First-principles data

When ordered Ba₀.₅Ca₀.₅Au₂ in P6/mmm is calculated with r2SCAN, the Vzz at the Au nucleus is 23.1 ×10²¹ V/m², the Au quadrupolar asymmetry parameter ηQ is 0.00, the Au quadrupolar coupling constant CQ (absolute value) is 306 MHz and the maximum gold nuclear quadrupole resonance (NQR) frequency is 153 MHz.
When Pd2CuAu3In3 in P-62m is calculated with r2SCAN, the Vzz at the Au nucleus is 3.77 ×10²¹ V/m² and the Au quadrupolar asymmetry parameter ηQ is 0.03.